r2SCAN+rVV10 run on Q³ α-cristobalite SiO2(101) surface (4.9 SiOH nm⁻²), band of the Si-O stretch of OH bonded to Si (mixed with the bend of OH bonded to Si; the lower in wavenumber of 2 such; 2 modes per cell) at the reacting site after the step O-H* + SiMe3(OEt) → O-SiMe2(OEt)* + CH4, cell covering 1.6 square nanometres (remark: not checked against measurements; the product may have lower forms) finished: IR intensity per cell with the field normal to the surface = 210 km/mol